First-principles data

With a mean-field microkinetic model on optB88-vdW//rev-vdW-DF2 (worse than guessing on published processes), we obtain for the Rh(EtCp)(CO)2/N₂H₄ thermal ALD process for Rh on Rh(111) (doses: 10 Pa for 2 s then 100 Pa for 10 s, with 5 s purges) (remark: this model missed its lab check; the model has no sink for the precursor's carbon, so any that stays limits growth; no sign that the precursor is stable) an upper temperature limit of the ALD window (scanned from 50 to 400 °C) of 400 °C.
With a mean-field microkinetic model on optB88-vdW//rev-vdW-DF2 (worse than guessing on published processes), we obtain for thermal atomic layer deposition of Ru on Ru(0001) using Ru(CH₂CHCHCH₂)(CO)₃, O₃ and H₂, pulsed in that order (doses: 10 Pa for 2 s then 100 Pa for 10 s then 100 Pa for 10 s, with 5 s purges) (remark: this model missed its lab check; the precursor already loosens a ligand as it lands; the model has no sink for the precursor's carbon, so any that stays limits growth; no sign that the precursor is stable) an upper temperature limit of the ALD window (scanned from 50 to 400 °C) of 400 °C.